r2SCAN run on ScPdAuZn (F-43m), neutral Sc-on-Pd antisite (Sc_Pd), 32-atom supercell, elemental reference states finished: E_f = 1.43 eV
PET-OMat-S (machine-learned potential) run on Hf2CuZn6 (P-3m1) (remark: without LO-TO splitting) finished: ω_max(Γ) = 267 cm^-1
HSE06 run on Co2Pt2Cu (Imm2), (110) surface plane, 8.5 Å thick film (remark: doubtful: it includes the strain energy of another functional's geometry) finished: E_surf = 1.34 J m-2
r2SCAN run on YAuO (P4/nmm), (100) surface, 7.6 Å film finished: calculated energy band gap = 0.88 eV
HSE06 run on Ga3Al2P2Sb3 (R3m), (11-20) surface plane, 6.2 Å thick film (remark: doubtful: it includes the strain energy of another functional's geometry) finished: E_surf = 0.61 J m-2
PBEsol run on MoAl4 (Cm) finished: calculated energy band gap = 0.00 eV
r2SCAN+D3(BJ)-ATM run on Bi2SeO6 (Ccce), (110) surface plane, 5.3 Å thick film finished: ionization potential (IP) = 6.55 eV
PBEsol run on LiTaRuSi (F-43m) (remark: without LO-TO splitting) finished: ω_max(Γ) = 471 cm^-1
HSE06+D3 run on HfSn4SSe9 (Cm) finished: average interlayer spacing = 6.354 Å
PBEsol run on Ca2RuZn3 (R-3m), Zr substituting for Ca, 1 in 8 finished: substitutional energy = -0.04 eV
HSE06 run on ScPdCu2Ni2 (Imm2) (remark: doubtful: it includes the strain energy of another functional's geometry) finished: E_mix (ref. ScPdNi4 and ScPdCu4, both F-43m) = -21.36 meV atom⁻¹
HSE06 run on RbK3In4Sb4H4 (R3m) finished: volume = 29.8 Å³ per atom
HSE06 run on MnTiF6 (Fm-3m), neutral Mn vacancy (V_Mn), 32-atom supercell finished: calculated largest energy gap near the Fermi level = 2.285 eV, calculated occupied-unoccupied gap = 0.000 eV, total magnetization of the cell = 13 Bohr magnetons, largest on-site spin moment = 4.105 Bohr magnetons
LDA run on InSbSnS (R3m), (11-20) surface plane, 4.8 Å thick film finished: electron affinity (EA) = 3.97 eV
mBEEF run on Ca5InGa2 (Fmmm), neutral In self-interstitial (In_i), 32-atom supercell finished: N(E) within ~0.4 eV of E_F = 0.673 states/eV per atom
TM run on FeCo4 (P-6m2), Pd-on-Co substitution (Pd_Co) (site 1 of 5), Pd doping level: 12.5% finished: N(E) within ~0.4 eV of E_F = 1.004 states/eV per atom, spin polarization near E_F = -56.55 %, total magnetization of the cell = 16.92 Bohr magnetons, largest on-site spin moment = 2.597 Bohr magnetons